DFT results

Within r2SCAN+SOC, BaIrPb in P4/nmm, no. 129 (at 8 GPa) is found to have a N(E) within ~0.2 eV of EF of 0.681 states/eV per atom.

Within PBEsol, Fe₃Al₂Ga in P3̄m1, no. 164 is found to have a N(E) within ~0.2 eV of EF of 1.094 states/eV per atom, a spin polarization around the Fermi energy of -72.04 %, a maximum local spin moment of 0.784 Bohr magnetons, a magnetocrystalline anisotropy per atom (positive favours an easy axis over an easy plane) of 0.008 meV per atom, a volumetric magnetocrystalline anisotropy Kmc (positive for easy axis, negative for easy plane) of 0.112 MJ/m³ and an orbital magnetic moment μL of the most magnetic species of 0.042 Bohr magnetons.

ScTiCu₄ in P4/mmm, no. 123 was studied in LDA, where its N(E) within ~0.2 eV of EF equals 0.545 states/eV per atom and its maximum local spin moment equals 0.021 Bohr magnetons.

Mn4ZnGaN2 in P-6m2 was studied in LDA, where its N(E) within ~0.2 eV of EF equals 0.742 states/eV per atom, its spin polarization around the Fermi energy equals -12.48 % and its maximum local spin moment equals 2.688 Bohr magnetons.

ordered Ta₀.₅Nb₀.₅Pd₂ in Cmmm, no. 65 (-1% biaxial strain in the (001) plane) was studied in HSEsol, where its N(E) within ~0.2 eV of EF equals 0.340 states/eV per atom, its energy relative to the unstrained structure equals 4.999 meV per atom and its average of the two in-plane principal stresses (tension taken as positive) equals -5.213 GPa.

Within rev-vdW-DF2, Ni₂SSe₂ in R3̄m, no. 166 (at 6 GPa) is found to have a N(E) within ~0.2 eV of EF of 0.601 states/eV per atom.

GaAlNBi in Pmn2₁, no. 31 (+3.6% biaxial strain in the (010) plane, other dimensions held) was studied in r2SCAN+D3(BJ), where its N(E) within ~0.2 eV of EF equals 0.297 states/eV per atom, its energy relative to the unstrained structure equals 25.85 meV per atom and its average of the two in-plane principal stresses (tension taken as positive) equals 5.478 GPa.

Within AM05, InVF₆ in Fm3̄m, no. 225 (remark: doubtful: the average over energy may be far from the value at the Fermi level itself, and can even change the other way) is found to have a N(E) within ~0.2 eV of EF of 1.008 states/eV per atom.

Within PBEsol, Co₃Ir₂Si₅ in C2/m, no. 12 (+0.8% uniaxial strain along [100]) is found to have a N(E) within ~0.2 eV of EF of 0.516 states/eV per atom, an energy relative to the unstrained structure of 0.326 meV per atom and a uniaxial stress (tension positive) of 1.120 GPa.

NaLi₂CrO₄ in I4̄2m, no. 121 (at 10 GPa) was studied in TASK, where its N(E) within ~0.2 eV of EF equals 0.498 states/eV per atom, its spin polarization around the Fermi energy equals 100 % and its maximum local spin moment equals 1.111 Bohr magnetons.

NbTiMoS₆ in P3m1, no. 156 (+2% biaxial strain in the (0001) plane, other dimensions held) was studied in r2SCAN+rVV10 (remark: doubtful: the average over energy may be far from the value at the Fermi level itself, and can even change the other way), where its N(E) within ~0.2 eV of EF equals 0.524 states/eV per atom.

Within r2SCAN+SOC, V4Pd in Fmmm (at 12 GPa) is found to have a N(E) within ~0.2 eV of EF of 1.108 states/eV per atom.

ordered Hf₀.₅Ti₁.₅N in P4mm, no. 99 (+2.25% uniaxial strain along [001]) was studied in HSE06, where its N(E) within ~0.2 eV of EF equals 0.334 states/eV per atom, its energy relative to the unstrained structure equals 4.629 meV per atom and its uniaxial stress (tension positive) equals 5.050 GPa.

Fe₆GaGe in P6̄m2, no. 187 was studied in revTPSS, where its N(E) within ~0.2 eV of EF equals 0.578 states/eV per atom, its spin polarization around the Fermi energy equals -26.30 % and its maximum local spin moment equals 2.279 Bohr magnetons.

Within rSCAN, L12 TiAl₃ (-1.5% biaxial strain in the (001) plane) is found to have a N(E) within ~0.2 eV of EF of 0.543 states/eV per atom, a mean magnitude of the group velocity on the Fermi surface of 5.393 10⁵ m/s, an energy relative to the unstrained structure of 5.824 meV per atom and an average of the two in-plane principal stresses (tension taken as positive) of -3.839 GPa.

Ag₃LaZr₂ in P4/mmm, no. 123 was studied in WC, where its N(E) within ~0.2 eV of EF equals 1.168 states/eV per atom.